Crystal & Space group & Case & Method & Remark & Result \\
\hline
bare W(110) & - & reaction [C5H13O2Si]* + Ru(tmm)(CO)3 → [C5H13O2Si]Ru(tmm)(CO)2* + CO (Ru(tmm)(CO)3 = tricarbonyl(trimethylenemethane)ruthenium) at a full inhibitor layer of trimethoxy(propyl)silane (bound by Si(nPr)(OMe)3 → SiC5H13O2* + CH2O* + ½ H2; 2.0 per nm²), 1.48 nm² cell & optB88-vdW//r2SCAN+rVV10 & not checked against measurements & reaction energy (from the separated reactants to the adsorbed products) 0.76 eV \\
cation-deficient wurtzite AlN with 2.08% of cation sites vacant to compensate O on 6.25% of anion sites & - & (0001)-oriented film, +2% biaxial strain, Al$_{47}$N$_{45}$O$_3$ supercell & r²SCAN & not checked against measurements & static permittivity perpendicular to c (at fixed strain) 7.91; static permittivity along c (at fixed strain) 9.79 \\
reaction Ni(EtCp)2* → Ni(EtCp)* + (EtCp)* on Ni-terminated δ-Ni2Si(100) (axes b < a < c) & - & - & rev-vdW-DF2 & this method puts whole depositions too far uphill & reaction energy (each species adsorbed separately) -2.55 eV \\
SiCl on Mo(110) & - & supercell area of 1.12 nm² & rev-vdW-DF2 & the surface itself rearranges; at best metastable in rev-vdW-DF2; a forced packing, past saturation & mean formation energy per adsorbate (14.3 per nm², against SiH4(g), HCl(g) and H2(g)) -0.82 eV \\
Sr$_2$Au$_6$Zn$_3$ & R$\bar{3}$c & r2SCAN-optimized geometry & r2SCAN with spin–orbit coupling & - & ballistic conductance per area (across the (0001) plane) 0.382 ×10¹⁵ S/m²; ballistic conductance per area (across the (10-10) plane) 0.385 ×10¹⁵ S/m²; ballistic conductance per area (across the (11-20) plane) 0.379 ×10¹⁵ S/m²; ballistic conductance per area (across the (10-11) plane) 0.386 ×10¹⁵ S/m² \\
a-InGaZnO$_4$ with 6.9 OH/nm² & - & reaction O-SiHCl2* + H2O → O-SiHCl(OH)* + HCl (co-reactant's ligand exchange; following O-H* + SiHCl3 → O-SiHCl2* + HCl; the grafted Si is bonded to one O of the surface), 1.16 nm² supercell & rev-vdW-DF2//r2SCAN+rVV10 & r2SCAN+rVV10 missed its lab check on barriers; a higher saddle may lie on the way; a lower path may exist; one patch of a glass that a learned potential made; the saddle covers only part of the step & activation barrier (from the adsorbed state) 1.17 eV; transition-state energy (relative to the separated reactants) 0.43 eV; reverse barrier (from the adsorbed products) 0.65 eV \\
freestanding rutile-type SnO$_2$ (P42/mnm) nanosheet with (101) faces and a thickness of 6 cation layers & - & 1 O removed per 27 Å² of each surface, with 2 F added in place of each & r2SCAN+rVV10 & not checked against measurements & mean bond length of F bound to 1 cation (at the surface) 1.91 Å; mean Bader charge of F bound to 1 cation (at the surface) -0.70 e; mean bond length of F bound to 2 cations (at the surface) 2.06 Å; mean Bader charge of F bound to 2 cations (at the surface) -0.74 e; mean bond length of O bound to 2 cations (at the surface) 1.97 Å; mean Bader charge of O bound to 2 cations (at the surface) -1.19 e \\
gaseous MoF3(NH2) & - & name: amidotrifluoromolybdenum & CCSD(T)//ωB97X-D3(BJ) & not checked against measurements & vertical ionization energy 8.64 eV; adiabatic ionization energy 8.13 eV; adiabatic electron affinity 1.67 eV; anion vertical detachment energy 2.59 eV \\
one Li atom on free-standing monolayer 1H-MoS2 with one S vacancy in the upper face, at 4% biaxial tension & - & where it lands from above, in a periodic sheet of 80 atoms & r2SCAN+rVV10 & - & highest filled level relative to the vacuum (on the atom's side) -5.42 eV; lowest empty level relative to the vacuum (on the atom's side) -4.80 eV \\
H-covered 4H-SiC(0001) with bilayer steps, apart from the reacting sites & - & reaction SiCl2(g) + CH3* → CH2(SiHCl2)* (insertion in a surface bond) at a surface C atom at a step's edge, H bonded to a neighbouring C, A = 2.62 nm² per cell & transition-state theory on ωB97M-V//r2SCAN+rVV10 & not checked against measurements & log10 of the rate of crossing the barrier in s⁻¹ (from the gas at 1 Torr, per free site, 1100 °C) -5.4; log10 of the rate of crossing the barrier in s⁻¹ (from the gas at 1 Torr, per free site, 1350 °C) -4.2; log10 of the rate of crossing the barrier in s⁻¹ (from the gas at 1 Torr, per free site, 1600 °C) -3.3; log10 of the rate constant of crossing the barrier in s⁻¹ (from the adsorbed state, 1100 °C) 4.1 \\
aqueous reaction of HF with the hydrogen-terminated Si10 cage that cleaves the Si(OH)$_2$-Si bond at an edge site representing the (100) surface & - & 3 additional explicit water molecules, 1 M etchant, associative mechanism & r2SCAN-D4/SMD//B3LYP-D4 & this method missed its lab check; the vibrations don't confirm a saddle & Gibbs energy of the second transition state relative to the separated reactants (Si-Si breaks, 25 °C) 54.6 kJ/mol \\
TiN & Fm$\bar{3}$m & step along [010] on the (100) surface, stepped (501) face without reconstruction, monolayer steps, 10.5 Å terrace width, 4-coordinate N atom counting bonds up to 2.53 Å & PBEsol & - & outward displacement from the bulk site (normal to the vicinal surface) 0.05 Å; mean change in its bond lengths from the bulk -0.5 % \\